Simulation summary

With r2SCAN meta-GGA, we obtain for monoclinic K2NaLa2V3O12 in C2/c an E_f of -2.91 eV atom⁻¹.
Calculations on monoclinic MgZnP4 in P2_1/c with the study of doping limits (r2SCAN, against HSE06's band edges) yield a p-type pinning level E_pin − E_VBM of -0.43 eV and an n-type doping limit below the conduction band minimum of -0.29 eV.
Calculations on TlAs in F-43m with r2SCAN+rVV10 yield an E_f of 0.09 eV atom⁻¹.
Calculations on the (012) surface of Ni4GeSi3 in P21/m (slab: large) with RPBE yield an energy of adsorption of H2O (GGA-RPBE) of -0.18 eV, an energy of adsorption of NH3 (GGA-RPBE) of -0.71 eV and a DFT-RPBE adsorption energy of H2O relative to that of NH3 of 0.53 eV.